Computed values

Crystal & Symmetry & Functional & Result \\
\hline
LiCrGe2O6 & P21/c & r²SCAN+U & nearest neighbours (Ge–O) 1.71 Å; nearest neighbours (Cr–O) 1.92 Å; nearest neighbours (Li–O) 2.03 Å \\
BaIrPd$_2$Ga$_4$ & R$\bar{3}$m, #166 & DFT-r2SCAN & nearest neighbours (Pd–Ga) 2.61 Å; nearest neighbours (Ir–Ga) 2.62 Å; nearest neighbours (Ba–Ga) 3.37 Å \\
TiNb$_2$Si$_2$ & P4/mbm, #127 & DFT-r2SCAN & nearest neighbours (Si–Si) 2.40 Å; nearest neighbours (Nb–Si) 2.58 Å; nearest neighbours (Ti–Si) 2.63 Å \\
TiNb$_4$Zn & P4/mmm, #123 & DFT-r2SCAN & nearest neighbours (Nb–Zn) 2.80 Å; nearest neighbours (Nb–Nb) 2.81 Å; nearest neighbours (Ti–Nb) 2.87 Å \\
VS$_2$ & I$\bar{4}$m2, #119 & DFT-r2SCAN & nearest neighbours (V–S) 2.24 Å \\
La$_3$CuAg$_2$ & P4/mmm, #123 & DFT-r2SCAN & nearest neighbours (La–Cu) 3.17 Å; nearest neighbours (La–Ag) 3.29 Å \\
YRuRh & Imma, #74 & DFT-r2SCAN & nearest neighbours (Ru–Ru) 2.49 Å; nearest neighbours (Ru–Rh) 2.69 Å; nearest neighbours (Y–Rh) 2.99 Å \\
UCe2Li3Se6 & #12 & DFT-r2SCAN & nearest neighbours (Li–Se) 2.88 Å; nearest neighbours (U–Se) 2.94 Å; nearest neighbours (Ce–Se) 2.98 Å \\
Cs2PuO2Cl4 & C2/m & r²SCAN+rVV10 & nearest neighbours (Pu–O) 1.74 Å; nearest neighbours (Pu–Cl) 2.66 Å; nearest neighbours (Cs–O) 3.33 Å \\
SrCaCuO$_2$Br$_2$ & I4mm, #107 & r²SCAN+rVV10 & nearest neighbours (Cu–O) 1.95 Å; nearest neighbours (Ca–O) 2.46 Å; nearest neighbours (Sr–O) 2.60 Å; nearest neighbours (Cu–Br) 2.89 Å; nearest neighbours (Sr–Br) 3.10 Å \\
CrNi$_{14}$Cu & P4/mmm, #123 & DFT-r2SCAN & nearest neighbours (Ni–Ni) 2.45 Å; nearest neighbours (Cr–Ni) 2.47 Å; nearest neighbours (Ni–Cu) 2.47 Å \\
Pt5CuZn6 & Cmmm & DFT-r2SCAN & nearest neighbours (Pt–Zn) 2.61 Å; nearest neighbours (Cu–Zn) 2.66 Å \\
Ca$_{12}$MgAg$_6$ & Im$\bar{3}$, #204 & DFT-r2SCAN & nearest neighbours (Ag–Ag) 2.73 Å; nearest neighbours (Ca–Ag) 2.96 Å; nearest neighbours (Ca–Mg) 3.71 Å \\
In$_2$TiTa$_2$Se$_6$ & C2/m, #12 & r²SCAN+rVV10 & nearest neighbours (Ti–Se) 2.55 Å; nearest neighbours (Ta–Se) 2.56 Å; nearest neighbours (In–Se) 2.92 Å \\
Au2Zn2In & P4/mbm & DFT-r2SCAN & nearest neighbours (Au–Zn) 2.70 Å; nearest neighbours (In–In) 2.89 Å \\
V$_2$As & Cmce, #64 & DFT-r2SCAN & nearest neighbours (V–As) 2.50 Å \\
CrCoNi & Imm2, #44 & DFT-r2SCAN & nearest neighbours (Co–Ni) 2.47 Å; nearest neighbours (Cr–Co) 2.50 Å \\
SrPtIn4 & Cmcm & DFT-r2SCAN & nearest neighbours (Pt–In) 2.69 Å; nearest neighbours (In–In) 3.01 Å; nearest neighbours (Sr–In) 3.32 Å \\
Ho$_2$InGe$_2$ & P4/mbm, #127 & DFT-r2SCAN & nearest neighbours (Ge–Ge) 2.51 Å; nearest neighbours (In–Ge) 2.91 Å; nearest neighbours (Ho–Ge) 2.94 Å \\
C8H2CdCl2O4 & P21/c & r²SCAN+rVV10 & nearest neighbours (H–C) 1.08 Å; nearest neighbours (C–O) 1.26 Å; nearest neighbours (C–C) 1.39 Å; nearest neighbours (C–Cl) 1.71 Å; nearest neighbours (Cd–O) 2.26 Å \\
RbNpTaO$_6$ & Imma, #74 & DFT-r2SCAN & nearest neighbours (Ta–O) 1.95 Å; nearest neighbours (Np–O) 2.04 Å; nearest neighbours (Rb–O) 3.20 Å \\
BaRh$_5$As$_3$ & Cmcm, #63 & DFT-r2SCAN & nearest neighbours (Rh–As) 2.35 Å; nearest neighbours (Ba–As) 3.37 Å \\
Ti$_2$RhGe$_2$ & C2/m, #12 & DFT-r2SCAN & nearest neighbours (Rh–Ge) 2.37 Å; nearest neighbours (Ti–Ge) 2.61 Å \\
DySm2Li3Te6 & #12 & r²SCAN+rVV10 & nearest neighbours (Li–Te) 3.02 Å; nearest neighbours (Dy–Te) 3.07 Å; nearest neighbours (Sm–Te) 3.12 Å \\